## Al8SbAs7 [No. 216], Si atom occupying a Sb lattice site (SiSb), ordered phase of the alloy
r2SCAN results
Bader charge on Si for defect charge state q = 0: -2.23 e
Bader charge on Si for defect charge state q = -1: -2.45 e

## Al3InAs4 [No. 215], Si atom occupying an In lattice site (SiIn), ordered phase of the alloy
r2SCAN results
Bader charge on Si for defect charge state q = +1: 1.19 e
Bader charge on Si for defect charge state q = -1: 0.53 e

## Al2SbAs [No. 115], Si atom occupying an As lattice site (SiAs), ordered phase of the alloy
r2SCAN+rVV10 results
Bader charge on Si for defect charge state q = 0: -2.25 e
Bader charge on Si for defect charge state q = -1: -2.34 e